First-principles data

DFT-r2SCAN gives BaCa(BO3)F (Cm, no. 8) (remark: signs depend on the cell's orientation) an e31 of 0.06 C/m2, an e32 of 0.02 C/m2, an e33 of 0.63 C/m2 and an e35 of -0.10 C/m2.